Simulation summary

Calculations on interstitial Rh in amorphous Ge2As3Se5 (in the 0 charge state, mean over the most stable site of each cell) with DD-PBE0 on r²SCAN geometries (remark: not checked against measurements; a learned potential made the glass; charge or spin leaves the guest in some cells; the guest binds to a flaw of the glass in some cells; the glass settled further in some cells) yield an insertion energy relative to an isolated Rh atom of -5.13 eV.
Calculations on interstitial Ni in amorphous GeSe (in the 0 charge state, mean over the most stable site of each cell) with HSE06 on r²SCAN geometries (remark: not checked against measurements; a learned potential made the glass) yield an insertion energy relative to an isolated Ni atom of -3.73 eV.
Calculations on interstitial Au in amorphous Ta4N (initially placed in the largest voids and relaxed, averaged over sites) with PBEsol on r²SCAN geometries (remark: not checked against measurements; a learned potential made the glass) yield an insertion energy relative to bulk Au of -0.52 eV.
With DFT-r2SCAN, we obtain for an interstitial vanadium atom in Ta4N5 in I4/m (remark: not checked against measurements) a heat of solution of V from bulk vanadium of -0.06 eV.
Calculations on Pd incorporated on the Ru sublattice in RuTi in Pm-3m with RPBE on r²SCAN geometries (remark: not checked against measurements) yield a heat of solution of palladium (references: bulk Pd and bulk Ru) of 0.79 eV.
Calculations on Ca incorporated on the Ta sublattice in Ta5N6 in P6_3/mcm (lowest-energy inequivalent site) with DFT-r2SCAN (remark: not checked against measurements; the ideal crystal is unstable in this method) yield a heat of solution of calcium (references: bulk Ca and bulk Ta) of -0.84 eV.
Calculations on an extra Y atom in hydrogenated amorphous silicon carbonitride (SiCN:H) with 21% H (charge 0, mean over cells' lowest sites) with r²SCAN+rVV10 on r²SCAN geometries (remark: not checked against measurements; the glass is a bond-switching model; the guest binds to a flaw of the glass in some cells; the glass settled further in some cells) yield an insertion energy relative to bulk Y of -1.91 eV and an insertion energy relative to an isolated Y atom of -6.25 eV.
Calculations on interstitial Rh in amorphous SrTiO3 (total charge +2, EF halfway between the band edges, sample mean over cells with the metal at each cell's lowest-energy site) with DD-PBE0 on r²SCAN geometries (remark: not checked against measurements; a learned potential made the glass) yield an insertion energy relative to an isolated Rh atom of -3.39 eV.
With DFT-r2SCAN, we obtain for Au on Si's site in Ni3Si in Pm-3m (remark: not checked against measurements) a heat of solution of gold (references: bulk Au and bulk Si) of 3.11 eV.
With DFT-r2SCAN, we obtain for interstitial Ga in amorphous Zn2SiO4 (total charge +1, EF halfway between the band edges, sample mean over cells with the metal at each cell's lowest-energy site) (remark: not checked against measurements; a learned potential made the glass) an insertion energy relative to bulk Ga of -0.80 eV and an insertion energy relative to an isolated Ga atom of -3.64 eV.
With RPBE on r²SCAN geometries, we obtain for Pd incorporated on the Ti sublattice in TiC in Fm-3m (remark: not checked against measurements) a heat of solution of palladium (references: bulk Pd and bulk Ti) of 4.87 eV.
Calculations on the bound F–vacancy pair, with the vacancy on the Si site, in NiSi2 in Fm-3m (vacancy creation plus F insertion beside 1 Si and 1 Ni, HF dissociating to supply F and give off H2, removed Si at the pure element's chemical potential) with r²SCAN+rVV10 on rescaled r²SCAN geometries (remark: not checked against measurements) yield a solution energy without ZPE correction of 1.58 eV and a heat of solution with the ZPE correction calculated in r2SCAN of 1.53 eV.
Calculations on Pt on N's site in Nb4N3 in I4/mmm (the lowest of the inequivalent sites) with optB86b-vdW on r²SCAN geometries (remark: not checked against measurements) yield a Pt impurity formation energy, referenced to bulk Pt and N2 of 6.62 eV.
Calculations on interstitial W in amorphous HfO2 (total charge +3, EF halfway between the band edges, sample mean over cells with the metal at each cell's lowest-energy site) with PBEsol on r²SCAN geometries (remark: not checked against measurements; a learned potential made the glass; this method may prefer other sites) yield an insertion energy relative to bulk W of 1.92 eV and an insertion energy relative to an isolated W atom of -7.22 eV.
With DFT-r2SCAN, we obtain for interstitial Mo in amorphous WN (initially placed in the largest voids and relaxed, averaged over sites) (remark: not checked against measurements; a learned potential made the glass) an insertion energy relative to bulk Mo of 0.00 eV.
With HSE06 on r²SCAN geometries, we obtain for an extra Ir atom in amorphous Sc2O3 (charge -1, Fermi level at mid-gap, mean over cells' lowest sites) (remark: not checked against measurements; a learned potential made the glass) an insertion energy relative to an isolated Ir atom of -2.31 eV.